First-principles data

At the DFT-PBE level, Co3GePd3Si2 (P-6) (ISPIN = 1) (remark: doubtful) shows an electronic density of states near the Fermi level (within about 0.4 eV) of 0.937 states/eV per atom.